[r²SCAN] tetragonal W2N (I41/amd), Co diffusing interstitially: QTAIM (Bader) net atomic charge of Co at the saddle point = -0.15 e, μ(Co) at the transition state = 0 Bohr magnetons, defect relaxation volume in the saddle-point configuration = 17.2 Å^3, shortest Co–N separation in the transition-state geometry = 2.01 angstrom, shortest Co–W separation in the transition-state geometry = 2.14 angstrom
[r2SCAN on r2SCAN+rVV10 geometries] clean monoclinic ZrO2(-111) surface, Co atom (in C12H10Co2O6; bonded to 4 C and Co, and to O of the surface) of reacted dicobalt hexacarbonyl tert-butylacetylene (rearranged), θ = 0.75 nm⁻² (remark: other products may be lower): ground-state partial charge on Co from Bader analysis = 0.76 e, final-state partial charge on Co from Bader analysis, including the charge of the core hole = 0.57 e, number of electrons gained by the adsorbate on core-hole formation from Bader analysis, which overestimates the charge transfer = 0.22